Simulation summary

YFe<sub>3</sub>Co<sub>2</sub> (P6/mmm, no. 191) by r2SCAN => interband ε2 (3 eV) 16, interband ε2 (5 eV) 6.9
La2PdCuGe2 (P-6m2) by r2SCAN => interband ε2 (3 eV) 11, interband ε2 (5 eV) 7.9
ScZrNiRu (F-43m, no. 216) by r2SCAN => interband ε2 (0.5 eV) 74, interband ε2 (0.75 eV) 47, interband ε2 (1 eV) 38, interband ε2 (1.25 eV) 24, interband ε2 (1.5 eV) 17, interband ε2 (2 eV) 15
Pd7As (Fm-3m) by r2SCAN => interband ε2 (0.5 eV) 109, interband ε2 (0.75 eV) 70, interband ε2 (1 eV) 55, interband ε2 (1.25 eV) 54, interband ε2 (1.5 eV) 40, interband ε2 (2 eV) 27
ErRhGa (Pnma, no. 62) by r2SCAN => interband ε2 (0.5 eV) 55, interband ε2 (0.75 eV) 44, interband ε2 (1 eV) 44, interband ε2 (1.25 eV) 30, interband ε2 (1.5 eV) 26, interband ε2 (2 eV) 16
IrPtGe<sub>6</sub>S<sub>2</sub> (P-1, no. 2) by r2SCAN => interband ε2 (0.5 eV) 18, interband ε2 (0.75 eV) 14, interband ε2 (1 eV) 13, interband ε2 (1.25 eV) 14, interband ε2 (1.5 eV) 13, interband ε2 (2 eV) 19
Ag4ZnAl (Cmmm) by r2SCAN => interband ε2 (3 eV) 10, interband ε2 (5 eV) 3.4
BaCa<sub>2</sub>Zn (I4/mmm, no. 139) by r2SCAN => interband ε2 (0.5 eV) 82, interband ε2 (0.75 eV) 36, interband ε2 (1 eV) 30, interband ε2 (1.25 eV) 21, interband ε2 (1.5 eV) 18, interband ε2 (2 eV) 6.8
Cu2OSe (Cmcm) by r2SCAN => interband ε2 (3 eV) 3.7, interband ε2 (5 eV) 6.7
Ce<sub>2</sub>Ru<sub>2</sub>Sn (Cmmm, no. 65) by r2SCAN => interband ε2 (0.5 eV) 56, interband ε2 (0.75 eV) 34, interband ε2 (1 eV) 34, interband ε2 (1.25 eV) 34, interband ε2 (1.5 eV) 37, interband ε2 (2 eV) 32
Mn<sub>2</sub>TiSb (Fm-3m, no. 225) by r2SCAN => interband ε2 (0.5 eV) 28, interband ε2 (0.75 eV) 26, interband ε2 (1 eV) 31, interband ε2 (1.25 eV) 27, interband ε2 (1.5 eV) 24, interband ε2 (2 eV) 27
Sc<sub>4</sub>Ni<sub>13</sub>C<sub>4</sub> (Cmmm, no. 65) by r2SCAN => interband ε2 (3 eV) 13, interband ε2 (5 eV) 6.9
Ag3In2Ga2 (C2/m) by r2SCAN => interband ε2 (3 eV) 9.8, interband ε2 (5 eV) 2.9
MoCrRh6 (P4/mmm) by r2SCAN => interband ε2 (0.5 eV) 110, interband ε2 (0.75 eV) 70, interband ε2 (1 eV) 65, interband ε2 (1.25 eV) 60, interband ε2 (1.5 eV) 58, interband ε2 (2 eV) 46
Pd<sub>3</sub>CuAu<sub>12</sub> (P4/mmm, no. 123) by r2SCAN => interband ε2 (3 eV) 10, interband ε2 (5 eV) 5.1
YIn<sub>2</sub>Bi (P4/mmm, no. 123) by r²SCAN+rVV10 => interband ε2 (3 eV) 13, interband ε2 (5 eV) 5.9
Ca<sub>2</sub>MgPd<sub>4</sub>Si<sub>3</sub> (P-4m2, no. 115) by r2SCAN => interband ε2 (0.5 eV) 71, interband ε2 (0.75 eV) 51, interband ε2 (1 eV) 32, interband ε2 (1.25 eV) 21, interband ε2 (1.5 eV) 18, interband ε2 (2 eV) 10
Y<sub>4</sub>Ir<sub>2</sub>Ga (R-3m, no. 166) by r2SCAN => interband ε2 (0.5 eV) 47, interband ε2 (0.75 eV) 37, interband ε2 (1 eV) 28, interband ε2 (1.25 eV) 23, interband ε2 (1.5 eV) 18, interband ε2 (2 eV) 11
La<sub>2</sub>AuC<sub>2</sub> (C2/c, no. 15) by r2SCAN => interband ε2 (3 eV) 3.9, interband ε2 (5 eV) 7.8
SrYSi3 (Cmcm) by r2SCAN => interband ε2 (0.5 eV) 36, interband ε2 (0.75 eV) 30, interband ε2 (1 eV) 27, interband ε2 (1.25 eV) 29, interband ε2 (1.5 eV) 24, interband ε2 (2 eV) 9.4
LaY<sub>2</sub>Al (Immm, no. 71) by r2SCAN => interband ε2 (3 eV) 12, interband ε2 (5 eV) 4.2
Hf<sub>2</sub>TaAlB<sub>8</sub> (P6/mmm, no. 191) by r2SCAN => interband ε2 (0.5 eV) 45, interband ε2 (0.75 eV) 29, interband ε2 (1 eV) 28, interband ε2 (1.25 eV) 28, interband ε2 (1.5 eV) 27, interband ε2 (2 eV) 23
Pt<sub>2</sub>CuZn<sub>6</sub> (C2/m, no. 12) by r2SCAN => interband ε2 (0.5 eV) 63, interband ε2 (0.75 eV) 51, interband ε2 (1 eV) 38, interband ε2 (1.25 eV) 29, interband ε2 (1.5 eV) 23, interband ε2 (2 eV) 17
Sc<sub>2</sub>Rh<sub>5</sub>ZnGe<sub>2</sub> (P4/mbm, no. 127) by r2SCAN => interband ε2 (0.5 eV) 73, interband ε2 (0.75 eV) 55, interband ε2 (1 eV) 39, interband ε2 (1.25 eV) 36, interband ε2 (1.5 eV) 28, interband ε2 (2 eV) 19